First-principles data

Formula; Symmetry; Functional; Remark; Alloy formation enthalpy from the Pmm2 parent compounds Pb₂LaNbO₆ and Pb₂LaNbS₆ [meV atom⁻¹]
La1 Nb1 O4 Pb2 S2; #25; MACE-MPA-0 (machine-learned potential); doubtful: the cell and its end members may not have kept one structure; 114.7